## Ag1 Hg1 Pd2 (1 0 2) surface (P4/mmm, No. 123)
r²SCAN results
work function: 4.61 eV

## Ag3 Mn1 (1 1 6) surface (I4/mmm, No. 139)
r²SCAN results
work function: 4.24 eV

## Lu1 Pt1 Sn1 (1 0 0) surface (F-43m, No. 216)
r²SCAN results
work function: 4.20 eV

## orthorhombic tungsten semicarbide (1 2 1) surface
r²SCAN results
work function: 4.80 eV
lab value: W2C (phase not stated): work function 4.58 eV (Richardson constant 190 A/cm2K2)

## Sn2SbAs3 (Immm), (103) surface
LDA results
work function: 4.42 eV

## Au2 Mg1 Y1 (3 3 1) surface (Fm-3m, No. 225)
r²SCAN results
work function: 3.57 eV

## Ag2 Zr1 (10-10) surface (P6/mmm, No. 191)
r²SCAN results
work function: 4.48 eV

## NaAu4Ga2 (P21/c), (10-2) surface
r2SCAN+rVV10 results
work function: 3.99 eV

## IrPtSb3 (R-3), (0001) surface
r²SCAN results
work function: 4.85 eV

## C2 Mo1 Ti1 (0 0 1) surface (I4<sub>1</sub>/amd, No. 141)
r²SCAN results
work function: 4.01 eV

## As2 Cs1 Zn2 (0 0 1) surface (I4/mmm, No. 139)
r²SCAN results
work function: 1.62 eV

## Al3 Hf2 Ir1 (21-30) surface (P6<sub>3</sub>/mmc, No. 194)
r²SCAN results
work function: 3.98 eV